Simulation summary

Calculations on a (11-20)-oriented TaS surface (space group P-6m2) (film thickness 8.2 Å) with BLYP (remark: doubtful: it includes the strain energy of another functional's geometry) yield a surface energy σ of 0.7 J m-2.
With DFT-PBE, we obtain for a (001)-oriented CaMgO4 surface (space group P2_1/c) (film thickness 5.2 Å) a CBM depth below vacuum of 1.3 eV.
Calculations on a (100)-oriented MgZn4S5 surface (space group Imm2) (film thickness 3.8 Å) with HSE06@PBE yield a calculated band-gap energy of 4.1 eV.
With SevenNet-l3i5+D3(BJ) (machine-learned potential), we obtain for Bi2SSeTe (space group R3m) a min. optical phonon freq. at Γ (imag. as negative) of 38.13 cm^-1.
With DFT-r2SCAN, we obtain for a (0001)-oriented hexagonal GeO2 surface (film thickness 15.2 Å) a surface energy σ of 0.7 J m-2.
With DFT-PBEsol, we obtain for a (10-10)-oriented CdI2-type NiTe2 surface (film thickness 6.7 Å) a mean nearest-neighbor separation of 2.491 Å, a separation of the film's two opposite outermost atomic planes of 5.201 Å and a minimum nearest-neighbour distance of 2.486 Å.
Calculations on CaCdC2O6 (space group P2_1/c) with DFT-PBE yield a CBM effective mass of 0.82 m0.
With DFT-r2SCAN, we obtain for a neutral Ti vacancy in ZrTiAl2Sb2 (space group F222) (36-atom cell) an electronic density of states near the Fermi level (within about 0.4 eV) of 0.492 states/eV per atom.
Calculations on CoSnO3 (space group R-3) with DFT-HSE06 yield a maximum spin magnetic moment on a single atom of 2.623 Bohr magnetons.
With DFT-PBE, we obtain for palladium substituting for nickel (site 3 of 3) in PtNi3Si4 (space group Pm) (Pd doping level: 16.7%) an electronic density of states near the Fermi level (within about 0.4 eV) of 0.313 states/eV per atom.
With DFT-PBEsol, we obtain for nitrogen substituting for oxygen (next to 2 Ta) in Pb2ZrTaO6 (space group P4/mmm) (N doping level: 8.33%) an electronic density of states near the Fermi level (within about 0.4 eV) of 0.335 states/eV per atom.
Calculations on a (100) film of Co4Pd3 (≈10-Å-thick layer, film plane {211} in the underlying cubic frame, outermost Pd exchanged for Pt) with DFT (LDA) yield a calculated band-gap energy of 0.0 eV.